Computed values

melt-quenched amorphous InGaZnO₄ (quench rate 3 K/ps), O atom (bonded to 1 In, 1 Ga and 2 Zn at 1.83 to 2.17 Å), sample 2, generated by quenching, no defect introduced by LAK on r²SCAN geometries (remark: such values missed their lab check; a learned potential made the glass) => quadrupole coupling C_Q of ¹⁷O 3.00 MHz